- ZnIn₆SiN₈ (P4̄2m), Al atom occupying a Si lattice site, 1 out of 4: r²SCAN (remark: doubtful) cell spin magnetic moment 1 μ_B
- In2GaSb3 (P21), neutral O interstitial, 24-atom cell: HSE calculated largest gap near EF 0.501 eV, calculated highest occupied to lowest unoccupied eigenvalue gap 0.501 eV
- Hf₄Zr₂FeAs₂ (Amm2): r²SCAN+rVV10 mean atomic volume 18.7 A^3/atom
- ordered Mg₀.₂Zn₀.₈O (R3m), N atom occupying an O lattice site (site 4 of 5), x_N = 20%: GGA-PBEsol (remark: doubtful) cell spin magnetic moment 0.097 μ_B, maximum site-projected spin moment 0.048 μ_B
- Zr₃Pt₂NiGe₃ (Imm2): MACE-MPA-0 (machine-learned potential) mean atomic volume 19.0 A^3/atom
- MgZr₃Ti₂ (P4/mmm), (110) face, 8.5 Å slab: rMS-RPBEl calculated band gap 0.00 eV
- LaYAuSi₃ (Fmmm), neutral missing Y atom, 24-atom host supercell: r²SCAN mean outward NN displacement Δr around the defect 0.017 Å, greatest distance moved by any host atom 0.051 Å
- CaInB₂O₆ (R3̄), Si atom occupying a B lattice site, 1 out of 8: GGA-PBEsol substitution energy -1.86 eV
- Ta₃Mo (Immm): r²SCAN+SOC average DOS within approximately ±0.4 eV of the Fermi level 0.906 states/eV per atom
- MoCo₃Si₄ (R3): rMS-RPBEl average DOS within approximately ±0.4 eV of the Fermi level 0.694 states/eV per atom
- V₂W₇ (P3̄m1), (101̄0) face, 15.2 Å slab: r²SCAN average DOS within approximately ±0.2 eV of the Fermi level 0.530 states/eV per atom
- CuZn₃Ga (Cmcm), (010) face, 23.0 Å slab: optPBE-vdW average DOS within approximately ±0.2 eV of the Fermi level 0.286 states/eV per atom